{"compound": "U2Cu2In", "space_group": "P4/mbm, No. 127", "method": "DFT (LDA)", "remark": "not the ground state", "magnetization M [μB per atom]": 1.03}
{"compound": "Mg2SnSiAs4", "space_group": "I-4, No. 82", "method": "mTASK", "onset energy of strong light absorption (abs. coeff. 10/μm) [eV]": 2.828, "R(589 nm) [%]": 24.17, "real part of the complex refractive index at 589 nm": 2.934, "589 nm extinction coefficient": 0.000, "real part of the complex refractive index at 193 nm": 2.088, "193 nm extinction coefficient": 2.110}
{"compound": "Ba3FeSb2O6", "space_group": "P-3m1, No. 164", "method": "hybrid DFT (HSE06)", "maximum site-projected spin moment [Bohr magnetons]": 3.632}
{"compound": "Cd2SeTe", "space_group": "Amm2, No. 38", "method": "MS2", "theoretical band gap Eg [eV]": 0.00}